{"compound": "amorphous indium zinc oxide with an atomic In:Zn ratio of 1:1", "system": "Zn atom (bonded to 4 O; 3.75 Å from the defect) at an O vacancy (charge +2; the missing O was bonded to 4 In; nearest metals In at 2.2 Å, In at 2.3 Å, In at 2.4 Å, In at 2.8 Å and Zn at 3.2 Å)", "method": "r2SCAN meta-GGA", "remark": "not checked against measurements; a learned potential made the glass; without the cell's charged background, about 0.2 eV higher per unit of positive charge; with the core hole its sign may differ", "initial-state Zn 1s binding-energy shift (relative to its element's mean in the defect-free film) [eV]": 0.46, "initial-state Zn 1s binding-energy shift (relative to the same atom without the defect) [eV]": 0.21}
{"compound": "amorphous multicomponent oxide with In, Ga and Zn cations in a mole ratio of 1:1:4", "system": "Zn atom (with a share of the trapped electrons; neighbours O at 1.98, 2.04 and 2.13 Å; nearest metal Ga at 2.56 Å; 1.64 Å from the defect) at an O vacancy with one H 2.1 Å away (charge -1; as H on metal; the missing O was bonded to 1 Ga and 2 Zn; the metals nearest to the vacant site are Ga at 1.5 Å, Zn at 1.6 Å, Zn at 1.9 Å, Ga at 3.3 Å and Zn at 3.4 Å)", "method": "r2SCAN meta-GGA", "remark": "not checked against measurements; a learned potential made the glass; it may ionize in a larger cell; metals trap two of the electrons, and in HSE06 such forms are almost never as stable as charge +1; without the cell's charged background, about 0.2 eV higher per unit of positive charge; with the core hole its sign may differ", "initial-state Zn 1s binding-energy shift (relative to its element's mean in the defect-free film) [eV]": 0.70, "initial-state Zn 1s binding-energy shift (relative to the same atom without the defect) [eV]": 0.89}
{"compound": "amorphous indium zinc oxide with an atomic In:Zn ratio of 1:3", "system": "Zn atom (bonded to 5 O; 3.96 Å from the defect) at interstitial H (charge +1; as a hydroxyl; nearest metals Zn at 2.4 Å, Zn at 2.4 Å, Zn at 2.5 Å, Zn at 2.5 Å and In at 3.0 Å)", "method": "r2SCAN meta-GGA", "remark": "not checked against measurements; a learned potential made the glass; includes a lasting rearrangement of the glass; without the cell's charged background, about 0.2 eV higher per unit of positive charge; with the core hole its sign may differ", "initial-state Zn 1s binding-energy shift (relative to its element's mean in the defect-free film) [eV]": -0.28, "initial-state Zn 1s binding-energy shift (relative to the same atom without the defect) [eV]": 0.17}
{"compound": "amorphous indium zinc oxide with an atomic In:Zn ratio of 2:1", "system": "Zn atom (bonded to 4 O; 3.04 Å from the defect) at an O vacancy (charge +2; the missing O was bonded to 3 In; nearest metals In at 2.3 Å, In at 2.7 Å, In at 2.8 Å, Zn at 2.9 Å and Zn at 3.0 Å)", "method": "r2SCAN meta-GGA", "remark": "not checked against measurements; a learned potential made the glass; includes a lasting rearrangement of the glass; without the cell's charged background, about 0.2 eV higher per unit of positive charge; with the core hole its sign may differ", "initial-state Zn 1s binding-energy shift (relative to its element's mean in the defect-free film) [eV]": 0.28, "initial-state Zn 1s binding-energy shift (relative to the same atom without the defect) [eV]": 0.27}
{"compound": "amorphous gallium zinc oxide with an atomic Ga:Zn ratio of 1:5", "system": "Zn atom (bonded to 3 O and 1 H; to 3 O without the defect; 1.73 Å from the defect) at an O vacancy holding one H (charge -1; as H on metal; the missing O was bonded to 4 Zn; nearest metals Zn at 1.6 Å, Zn at 1.7 Å, Zn at 1.7 Å, Zn at 2.2 Å and Zn at 3.5 Å)", "method": "r2SCAN meta-GGA", "remark": "not checked against measurements; a learned potential made the glass; metals trap two of the electrons, and in HSE06 such forms are almost never as stable as charge +1; without the cell's charged background, about 0.2 eV higher per unit of positive charge; with the core hole its sign may differ", "initial-state Zn 1s binding-energy shift (relative to its element's mean in the defect-free film) [eV]": 0.18, "initial-state Zn 1s binding-energy shift (relative to the same atom without the defect) [eV]": -0.47}
{"compound": "amorphous In-Zn oxide (In:Zn = 1:5)", "system": "Zn atom (neighbours O at 1.97, 1.98 and 2.01 Å; H at 1.64 Å; nearest metal Zn at 2.93 Å; 1.64 Å from the defect) at an O vacancy holding one H (charge -1; as H on metal; the missing O was bonded to 2 In and 2 Zn; nearest metals Zn at 1.8 Å, Zn at 2.0 Å, In at 2.3 Å, In at 2.7 Å and Zn at 3.4 Å)", "method": "r2SCAN meta-GGA", "remark": "not checked against measurements; a learned potential made the glass; it may ionize in a larger cell; metals trap two of the electrons, and in HSE06 such forms are almost never as stable as charge +1; without the cell's charged background, about 0.2 eV higher per unit of positive charge; with the core hole its sign may differ", "initial-state Zn 1s binding-energy shift (relative to its element's mean in the defect-free film) [eV]": 0.42, "initial-state Zn 1s binding-energy shift (relative to the same atom without the defect) [eV]": 0.59}
{"compound": "amorphous multicomponent oxide with In, Ga and Zn cations in a mole ratio of 1:4:1", "system": "Zn atom (bonded to 4 O; 3.69 Å from the defect) at interstitial H (charge -1; as H on metal; nearest metals Ga at 1.6 Å, Ga at 2.1 Å, In at 3.1 Å, Ga at 3.3 Å and Ga at 3.4 Å)", "method": "r2SCAN meta-GGA", "remark": "not checked against measurements; a learned potential made the glass; usually not the lowest form at this charge; includes a lasting rearrangement of the glass; without the cell's charged background, about 0.2 eV higher per unit of positive charge; with the core hole its sign may differ", "initial-state Zn 1s binding-energy shift (relative to its element's mean in the defect-free film) [eV]": 0.05, "initial-state Zn 1s binding-energy shift (relative to the same atom without the defect) [eV]": 0.02}
{"compound": "amorphous multicomponent oxide with In, Ga and Zn cations in a mole ratio of 5:1:6", "system": "Zn atom (bonded to 3 O and 1 H; to 4 O without the defect; 1.71 Å from the defect) at an O vacancy holding one H (charge -1; as H on metal; the missing O was bonded to 1 In, 1 Ga and 2 Zn; nearest metals Ga at 1.5 Å, Zn at 1.9 Å, In at 2.0 Å, Zn at 2.7 Å and Zn at 2.8 Å)", "method": "r2SCAN meta-GGA", "remark": "not checked against measurements; a learned potential made the glass; it may ionize in a larger cell; metals trap two of the electrons, and in HSE06 such forms are almost never as stable as charge +1; without the cell's charged background, about 0.2 eV higher per unit of positive charge; with the core hole its sign may differ", "initial-state Zn 1s binding-energy shift (relative to its element's mean in the defect-free film) [eV]": 0.18, "initial-state Zn 1s binding-energy shift (relative to the same atom without the defect) [eV]": 0.19}